First-principles data

According to r2SCAN+rVV10, a ferroelectric Pca2_1 Hf0.5Zr0.5O2(111) film sandwiched between Ru(0001) electrodes under short-circuit conditions (6 cation planes thick, ordered alloy, hcp Ru strained to fit the film, single domain, polarization counted from cubic fluorite, with Ga in place of all the outermost cations and 1/2 O removed for each outermost cation at its top interface) (remark: not checked against measurements; an interface reacted; such voltages were far off in lab checks, mostly with the wrong sign) has a built-in voltage (Φ_Bn,top − Φ_Bn,bottom)/q at D = 0 of 0.45 V.

According to TASK on r2SCAN+rVV10 geometries, the short-circuited Pt/PbTiO3/Pt heterostructure (tetragonal P4mm film, all layers (001)-oriented) (thickness 17 cation planes, PbO ends, fcc Pt electrodes strained to the ferroelectric, ideal sharp monodomain model, complete Ba replacement of the top interface's outermost cations) (remark: not checked against measurements; carriers spilled into the film in r2SCAN+rVV10, so barriers and fields reflect a pinned band edge, not the interface; such voltages were far off in lab checks, mostly with the wrong sign) has a built-in voltage (Φ_Bn,top − Φ_Bn,bottom)/q at D = 0 of -0.45 V.